Simulation summary

Mg5TeSe3S (space group P21), (10-1) surface by r2SCAN meta-GGA → surface energy 0.48 J/m2